compound & symmetry & method & mean density of states in a window of roughly ±0.2 eV centred on E$_F$ [states/eV per atom] \\
\hline
CaYZn4 & Immm & DFT (LDA) & 0.610 \\